First-principles data

compound, system, functional, remark, result
amorphous GeSe, "one He atom, at one cell's lowest site, centred 2.89 Å from the nearest atom of the undisturbed glass, closest contact He to Se 2.93 Å", PBE0-D3(BJ) on r2SCAN+rVV10 geometries, not checked against measurements; a learned potential made the glass, energy of solution from the gas phase (negative if energetically favourable) 0.05 eV
reaction Cu(cod)* → Cu* + cod* on Al/Cu-terminated η2-CuAl(001) (axes b < c < a), "cod: 1,5-cyclooctadiene", rev-vdW-DF2, this method puts whole depositions too far uphill, ΔEr (each adsorbed species calculated separately) 0.15 eV